Simulation summary

Crystal & Symmetry & System & Functional & Remark & Result \\
\hline
MoSeS & P$\bar{3}$m1, no. 164 & - & r2SCAN with spin–orbit coupling & The undoped crystal's own electrons and holes change the coefficient by 10 μV/K or more up to 10¹⁹ per cm³ at 900 K, and the second set's often at heavier doping and lower temperature too. Those values hang on the gap, and on giving electrons and holes the same relaxation time. r2SCAN usually makes a gap too narrow. HSE06 gives these bands a gap of 1.26 eV & intrinsic a-axis conductivity per unit relaxation time (σ$_{a}$/τ) at T = 600 K 0.0031 ×10¹⁸ per Ω m s; intrinsic a-axis conductivity per unit relaxation time (σ$_{a}$/τ) at T = 900 K 0.086 ×10¹⁸ per Ω m s; intrinsic σ/τ along c at 600 K 0.0015 ×10¹⁸ per Ω m s; intrinsic σ/τ along c at 900 K 0.033 ×10¹⁸ per Ω m s \\
type-II clathrate Ge & Fd$\bar{3}$m, no. 227 & p-type conduction & HSE06 & - & thermopower S with 1e+18 carriers/cm³ at 900 K 745 μV/K; thermopower S with 1e+19 carriers/cm³ at 900 K 550 μV/K; thermopower S with 1e+20 carriers/cm³ at 900 K 354 μV/K; thermopower S with 1e+21 carriers/cm³ at 900 K 173 μV/K \\
BiScTeO$_{6}$ & P$\bar{3}$1c, no. 163 & - & r2SCAN & - & heat of formation -2.0 eV/atom \\
Nb$_{2}$S$_{9}$ & P$\bar{1}$, no. 2 & - & r2SCAN+rVV10 & - & vibrational free energy F$_{vib}$ at T = 50 K 48 meV per atom; vibrational free energy F$_{vib}$ at T = 100 K 45 meV per atom; vibrational free energy F$_{vib}$ at T = 200 K 31 meV per atom; vibrational free energy F$_{vib}$ at T = 298 K 9 meV per atom; vibrational free energy F$_{vib}$ at T = 600 K -100 meV per atom; vibrational free energy F$_{vib}$ at T = 1000 K -302 meV per atom \\
NiP$_{2}$O$_{7}$ & P2$_{1}$, no. 4 & - & r2SCAN+U & - & optical permittivity ε$_{opt}$ 6.71; ionic dielectric constant ε$_{ion}$ 3.65; optical index n 2.59; birefringence Δn 0.711; R (below E$_{g}$) 0.196; α$_{el}$ 17.7 Å³ per formula unit \\
Bi$_{4}$Ti$_{3}$O$_{12}$ & Cc, no. 9 & - & r2SCAN & - & avg. on-site spring constant k of Bi 173 N/m; avg. on-site spring constant k of Ti 367 N/m; avg. on-site spring constant k of O 173 N/m \\
CuCr$_{5}$Se$_{8}$ & F$\bar{4}$3m, no. 216 & - & r2SCAN & - & single-axis rms displacement u$_{rms}$ (Cu, 0 K) 0.048 Å; single-axis rms displacement u$_{rms}$ (Cr, 0 K) 0.044 Å; single-axis rms displacement u$_{rms}$ (Se, 0 K) 0.042 Å \\
CaTa$_{2}$O$_{6}$ & P$\bar{3}$1m, no. 162 & - & r2SCAN & has imaginary modes & optical permittivity ε$_{opt}$ 3.97; optical index n 1.99; birefringence Δn 0.332; R (below E$_{g}$) 0.110; α$_{el}$ 14.2 Å³ per formula unit; wavenumber of the highest-lying longitudinal polar phonon 726 1/cm \\